{"formula": "CF₄ phase II", "case": "under an applied pressure of 1 GPa", "xc": "rVV10", "remark": "doubtful", "hole mass (harmonic mean over directions) [m_e]": 6.712}
{"formula": "beta-Li₃N", "case": "+1.5% [112̄0]/[11̄00] shear strain", "xc": "BLYP", "hole mass (harmonic mean over directions) [m_e]": 1.081, "energy relative to the unstrained cell [meV/atom]": 0.261, "shear stress [GPa]": 0.452}
{"formula": "SrSiCl₆", "sg": "Fm3̄m", "case": "keeping the BaSiCl₆ lattice", "xc": "DFT-r2SCAN", "remark": "doubtful", "hole mass (harmonic mean over directions) [m_e]": 2.671}
{"formula": "ScInAl₂N₄", "sg": "C2/m", "xc": "SCAN+rVV10", "remark": "doubtful", "hole mass (harmonic mean over directions) [m_e]": 0.567}
{"formula": "Sr4MgS5", "sg": "I4/mmm", "xc": "TASK", "hole mass (harmonic mean over directions) [m_e]": 0.810}
{"formula": "LuAuO₂", "sg": "R3̄m", "xc": "AK13", "hole mass (harmonic mean over directions) [m_e]": 0.648}
{"formula": "NaBiSn₂O₆", "sg": "C2/m", "xc": "DFT-r2SCAN", "hole mass (harmonic mean over directions) [m_e]": 2.811}
{"formula": "Ti₂SiGeO₈", "sg": "I4̄m2", "xc": "TPSS", "hole mass (harmonic mean over directions) [m_e]": 2.221, "median energy of the optical transitions [eV]": 5.614}
{"formula": "NaAu3ZrSe2S2", "sg": "Cmm2", "xc": "TASK", "hole mass (harmonic mean over directions) [m_e]": 0.554, "median energy of the optical transitions [eV]": 4.920}
{"formula": "C₁₂H₁₆CdN₂S₈", "sg": "C2/m", "case": "(010) in-plane biaxial strain of -1.6%", "xc": "r²SCAN+D3(BJ)", "remark": "doubtful", "hole mass (harmonic mean over directions) [m_e]": 2.938}
{"formula": "CH7N7O4", "sg": "Pc", "case": "-0.75% biaxial strain in the (001) plane", "xc": "rVV10", "remark": "doubtful", "hole mass (harmonic mean over directions) [m_e]": 4.273}
{"formula": "CsAlAsH", "sg": "P3m1", "xc": "DFT (LDA)", "hole mass (harmonic mean over directions) [m_e]": 1.273}